HSE06 on r²SCAN geometries gives an H atom (neighbours In at 1.84 Å (which has 5 O), In at 1.90 Å (5 O); nearest O at 2.52 and 2.56 Å) at interstitial H (charge -1; as H on metal; nearest metals In at 1.8 Å, In at 1.9 Å, Ga at 2.7 Å, Ga at 3.2 Å and In at 3.4 Å) in amorphous oxide with a metal composition of In:Ga:Zn = 2:2:1 (remark: such values missed their lab check, which had only other elements; a learned potential made the glass; usually not the lowest form at this charge) a C_Q(²H) of 0.065 MHz and an asymmetry η_Q of the quadrupole coupling tensor of 0.31.
RPBE predicts that a single Cu adatom at an A step (with a square microfacet), with Bi in every second site of its edge, of Cu(111) (remark: the same calculation in r2SCAN+rVV10 missed its lab check on barriers; the adatom is metastable, as it's lower once it enters or rearranges the surface; the added element's arrangement is assumed) has a terrace hopping barrier, upper terrace of 0.070 eV, a migration barrier along the step bottom, by hopping of 0.206 eV, a barrier for adatom descent by rolling over the step edge, from the upper-edge site of 0.702 eV, an E_ES (hopping), descent saddle relative to terrace saddle of 0.632 eV, a step-descent barrier by exchange, from the upper step edge of 0.386 eV and an Ehrlich–Schwoebel barrier for exchange (step-descent saddle energy minus terrace saddle energy) of 0.317 eV.
rev-vdW-DF2//r²SCAN+rVV10 gives a rearranged form of amorphous SiO2 with OH, after replacing 1.4 OH per nm² by Cl (1.45 nm² cell) (remark: one patch of a glass that a learned potential made) a ΔE_vac vs. the unmodified surface (referenced to the potential deep in the slab) of 0.27 eV.
transition-state theory on rev-vdW-DF2//r²SCAN+rVV10 gives the reaction HfCl4 → HfCl3* + Cl* at a full inhibitor layer of ethanethiol (bound by EtSH → C2H5S* + ½ H2; 6.3 per nm²) on clean Ru(0001) surface (1.57 nm² cell, gas at 10 Pa) (remark: not checked against measurements; a higher saddle may lie on the way; from a constrained structure, not a true saddle; the inhibitors move aside, over an unknown barrier; with estimated vibrations) a log10 of the rate constant from the adsorbed state in s⁻¹ at 250 °C of -17.9.
DFT (r2SCAN) predicts that an interstitial O2 molecule in amorphous In-Ga-Zn oxide (In:Ga:Zn = 3:1:1) (charge 0, as a triplet O2 molecule, with O bonded to no metal, and O bonded to no metal) (remark: a learned potential made the glass) has an oxygen–oxygen bond length of 1.214 Å, a largest harmonic vibrational wavenumber with only the defect atoms free to move of 1496 cm⁻¹ and a mean QTAIM charge of those O atoms of -0.08 e.
ωB97M-V//r²SCAN+rVV10 predicts that SiMe3F adsorbed on Si(111), with one H on each top Si atom (coverage 0.87 per nm², intact) (remark: not checked against measurements) has an adsorption energy, defined as E(adsorbate/surface) − E(surface) − E(free adsorbate) of -0.32 eV.
binary-encounter-Bethe (BEB) theory on Hartree-Fock orbitals with an ωB97M-V threshold predicts that gaseous Ga(SiH3)2 (name: bis(silyl)gallium) (remark: not checked against measurements) has a maximum total electron-impact ionization cross section of 12.6 Å² and a peak position of the electron-impact ionization cross section of 58 eV.
r²SCAN + Boltzmann transport with a constant mean free path predicts that BaMg2Si2 (I4/mmm, no. 139) (r2SCAN structure) (remark: not checked against measurements) has a three-axis-averaged transverse orbital Δρ/ρ(0) at Bℓ = 100 T nm (ℓ the mean free path) of 3.3 %, a three-axis-averaged transverse orbital Δρ/ρ(0) at Bℓ = 1000 T nm (ℓ the mean free path) of 120 %, a longitudinal orbital MR (three-axis average, field × mean free path = 100 T nm) of 1.2 % and a longitudinal orbital MR (three-axis average, field × mean free path = 1000 T nm) of 13 %.
DFT (LDA) gives vacancy-compensated Sc-doped Pca2₁ Hf0.5Zr0.5O2, Sc on 12.5% of cation sites and vacancies on 3.12% of O sites (stress-free, one quasi-random Hf14Zr14Sc4O62 cell, uniform polarization reversal through the tetragonal structure) (remark: not checked against measurements) a ferroelectric switching barrier of 20.0 meV per formula unit, an E_reversed − E_initial (dopants fixed in place) of 8.9 meV per formula unit and a P_sp (half the switching charge along c) of 41.6 μC cm⁻².
ωB97M-V/SMD//B3LYP-D4 gives the aqueous cleavage of the Si-Cl bond of SiH3-Cl by acid hydrolysis with H3O⁺ (3 further explicit waters, etchant at 1 mol/L, associative path) (remark: this method missed its lab check; probably too high, as the hydronium must stay beside the bond) a free energy of activation ΔG_act (25 °C, max. rise from reactants or any prior minimum) of 63.9 kJ mol⁻¹, a log10(k_Eyring/s⁻¹) per bond at 25 °C with 1 mol/L etchant of 1.6 and a per-bond log_10(k_TST/L mol⁻¹ s⁻¹) at 25 °C in the dilute limit of 1.6.
transition-state theory on rev-vdW-DF2//r²SCAN+rVV10 predicts that MoF6 adsorbed on a full inhibitor layer of acetylacetone (enol) (bound by Hacac → C5H7O2* + ½ H2; 3.4 per nm²) on bare (100) face of TiN (1.78 nm² cell) (remark: not checked against measurements; each molecule is taken to wait as the bound ion; its electronic state is in doubt; the adsorbed precursor is ionized, so this holds only at about one per cell; with estimated vibrations) has an Arrhenius activation energy of molecular desorption at 400 °C of 1.57 eV, a log10[k_des,mol (s⁻¹)] at 250 °C of 0.1, a log10[k_des,mol (s⁻¹)] at 400 °C of 3.5 and a log10[k_des,mol (s⁻¹)] at 550 °C of 5.7.
hybrid DFT (HSE06) gives an oxygen interstitial (O_i) in sapphire (Al2O3) (net spin 1 μB at charge -1 and 0 μB at charge -2) (remark: one charge is never the lowest (negative U); such values missed their lab check) a relaxation energy in charge state -1, from the equilibrium geometry of charge state -2 of 2.69 eV, a Huang–Rhys factor on the q = -1 potential energy surface, starting from the q = -2 structure of 54, an effective mode energy in charge state -1, one-dimensional -1/-2 configuration coordinate of 45 meV, a relaxation energy in charge state -2, from the equilibrium geometry of charge state -1 of 2.98 eV, a Huang–Rhys factor on the q = -2 potential energy surface, starting from the q = -1 structure of 55 and an effective mode energy in charge state -2, one-dimensional -1/-2 configuration coordinate of 50 meV.